Computed values

- RuCu5 in R32: r²SCAN resistivity from phonons at 300 K (in the basal plane) 20.06 μΩ cm, resistivity from phonons at 300 K (along c) 27.31 μΩ cm, electron-phonon coupling constant λ 0.175, electrons' mean free path at 300 K 6.888 nm